Simulation summary

At the WC level, orthorhombic In2Se (space group Fmm2) shows a DOS within ~0.2 eV of E_F of 0.335 states/eV per atom and an average v_F of 6.922 10⁵ m/s.
At the r²SCAN level, rhombohedral SrAuO2 (space group R-3m) shows a bulk modulus B of 62 GPa.
At the rev-vdW-DF2 level, trigonal TaTi4S6Se4 (space group P3m1) shows a DOS within ~0.4 eV of E_F of 0.369 states/eV per atom.
At the r2SCAN+rVV10 level, trigonal CaMgAu2Si2 (space group P-3m1) (remark: doubtful: it includes the strain energy of another functional's geometry) shows a formation energy of -0.5 eV/atom.